Computed values

## CaLaTi2O6 (Pc)
r2SCAN+U results
B0: 180 GPa

## tetragonal Ga2CuNi3 (P4/mmm, #123)
r2SCAN meta-GGA results
average Bader volume of Ni: 11.7 Å^3
average Bader volume of Cu: 11.2 Å^3
average Bader volume of Ga: 11.5 Å^3